Computed values

[r²SCAN] Bi2PdSe4O12 (P21/c): band gap pressure coefficient = 70.6 meV/GPa, theoretical band gap volume deformation potential = -2.69 eV, theoretical direct-gap volume deformation potential aV = -3.18 eV, bulk modulus (K) = 38.1 GPa
[r²SCAN] Co3SrAs2 (P-1): distance between the nearest cobalt and arsenic atoms = 2.35 Å, shortest Co–Co distance = 2.37 Å, distance between the nearest strontium and arsenic atoms = 3.10 Å
[r²SCAN] Hf2CaP3 (P-3m1): distance between the nearest hafnium and phosphorus atoms = 2.63 Å, distance between the nearest calcium and phosphorus atoms = 2.85 Å
[r²SCAN] AlAuCa4 (P21/m): PDOS(EF) of calcium 3d orbitals per eV per atom of Ca = 0.50, PDOS(EF) of gold 5d orbitals per eV per atom of Au = 0.032, PDOS(EF) of aluminum 3p orbitals per eV per atom of Al = 1.06